crystal	system	theory	remark	result
Al-doped t-ZrO$_2$ (P42/nmc, 6.25% cation substitution, 1.56% of O sites vacant for charge compensation, dopants filling successive cation planes normal to the polar-phase c axis)	Zr$_{30}$Al$_2$O$_{63}$ supercell, zero stress	HSE06 on r2SCAN+rVV10 geometries	not checked against measurements	HOMO offset relative to the polar orthorhombic Pca2_1 phase, with levels aligned at the anions -0.07 eV; lowest unoccupied level relative to that of the polar Pca21 phase, aligned at the anions -0.09 eV
pristine Co(0001)	Si atom (bonded to 2 H, and to 3 Co of the surface; one of 2 alike) of intact adsorbed Si2H6, 1.19 nm⁻² coverage	r2SCAN on r2SCAN+rVV10 geometries	partly dissociated, with a bond stretched by over 18%; at best metastable, as a reacted form is lower	ground-state q$_{Bader}$(Si) 1.62 e; net Bader charge of the core-ionized silicon atom, core-hole charge included 0.44 e; adsorbate's uptake of Bader electrons in response to core ionisation (overstates the charge transfer) 1.54
zb-GaN:Be,Ti with Be on 16.7% and Ti on 16.7% of cation sites	zero external stress, random alloy modelled by one Ga$_{32}$Be$_8$Ti$_8$N$_{48}$ SQS	PBEsol	the same calculation in HSE06 missed its lab check	calculated band gap (counting any defect levels) 2.15 eV
phosphorus substituting for silicon with added hydrogen close to the interface between Si$_4$O$_5$N$_2$ and Si(001)	7.7 Å from interface 1 on the Si side	HSE06	one site in one model; shallow levels aren't counted; its depth differs with its charge	ground-state charge state in the p-type limit (E$_F$ at the Si VBM) 2 e; charge state of lowest formation energy at the Si conduction band minimum 0.00 e